{"compound": "CoYBN", "space_group": "P4/nmm", "method": "r²SCAN", "avg. Bader vol. (Y) [Å^3]": 12.6, "avg. Bader vol. (Co) [Å^3]": 11.6, "avg. Bader vol. (B) [Å^3]": 6.6, "avg. Bader vol. (N) [Å^3]": 14.0}
{"compound": "C4H6ClN3Zn", "space_group": "P21/c", "method": "r2SCAN+rVV10", "avg. Bader vol. (Zn) [Å^3]": 11.4, "avg. Bader vol. (C) [Å^3]": 8.5, "avg. Bader vol. (N) [Å^3]": 13.1, "avg. Bader vol. (H) [Å^3]": 6.3, "avg. Bader vol. (Cl) [Å^3]": 33.6}
{"compound": "RbH2PO4·H2O", "space_group": "P21/c", "method": "r²SCAN", "avg. Bader vol. (Rb) [Å^3]": 26.5, "avg. Bader vol. (H) [Å^3]": 1.7, "avg. Bader vol. (P) [Å^3]": 2.9, "avg. Bader vol. (O) [Å^3]": 18.0}
{"compound": "Ti-Nb-Mo compound Ti2Nb5Mo", "space_group": "I4/mmm", "method": "r²SCAN", "avg. Bader vol. (Ti) [Å^3]": 12.7, "avg. Bader vol. (Nb) [Å^3]": 18.9, "avg. Bader vol. (Mo) [Å^3]": 19.6}
{"compound": "La2MgIr2", "space_group": "C2/c", "method": "r²SCAN", "avg. Bader vol. (La) [Å^3]": 22.9, "avg. Bader vol. (Mg) [Å^3]": 8.3, "avg. Bader vol. (Ir) [Å^3]": 31.5}
{"compound": "zinc tin antimonide (ZnSn4Sb5)", "space_group": "R3m", "method": "r2SCAN+rVV10", "avg. Bader vol. (Zn) [Å^3]": 18.8, "avg. Bader vol. (Sn) [Å^3]": 33.3, "avg. Bader vol. (Sb) [Å^3]": 39.4}
{"compound": "scandium indium fluoride (ScIn2F6)", "space_group": "P-1", "method": "r²SCAN", "avg. Bader vol. (Sc) [Å^3]": 8.0, "avg. Bader vol. (In) [Å^3]": 22.1, "avg. Bader vol. (F) [Å^3]": 14.6}
{"compound": "strontium cobalt oxide (SrCoO3)", "space_group": "Pna21", "method": "r2SCAN+U", "avg. Bader vol. (Sr) [Å^3]": 16.3, "avg. Bader vol. (Co) [Å^3]": 6.6, "avg. Bader vol. (O) [Å^3]": 12.6}
{"compound": "PaK3Si2O8", "space_group": "P-3m1", "method": "r²SCAN", "avg. Bader vol. (K) [Å^3]": 20.7, "avg. Bader vol. (Pa) [Å^3]": 15.7, "avg. Bader vol. (Si) [Å^3]": 2.8, "avg. Bader vol. (O) [Å^3]": 17.9}
{"compound": "yttrium copper selenide (Y2CuSe)", "space_group": "Cmcm", "method": "r²SCAN", "avg. Bader vol. (Y) [Å^3]": 17.1, "avg. Bader vol. (Cu) [Å^3]": 27.2, "avg. Bader vol. (Se) [Å^3]": 30.8}
{"compound": "Rh-In compound Rh5In7", "space_group": "I4mm", "method": "r²SCAN", "avg. Bader vol. (Rh) [Å^3]": 19.6, "avg. Bader vol. (In) [Å^3]": 19.8}
{"compound": "C8H7NO4S", "space_group": "P-1", "method": "r2SCAN+rVV10", "avg. Bader vol. (C) [Å^3]": 9.3, "avg. Bader vol. (H) [Å^3]": 5.1, "avg. Bader vol. (O) [Å^3]": 16.5, "avg. Bader vol. (N) [Å^3]": 6.8, "avg. Bader vol. (S) [Å^3]": 22.2}